Computed values

An O atom (bonded to 1 In, 2 Ga and 1 Zn at 1.87 to 2.19 Å) in amorphous form of InGaZnO4 (melt-quench model no. 6, without defects) was studied in LAK on r2SCAN geometries (remark: such values missed their lab check; a learned potential made the glass; the sign means little, as η is near 1), where its quadrupole coupling C_Q of ¹⁷O equals 2.00 MHz.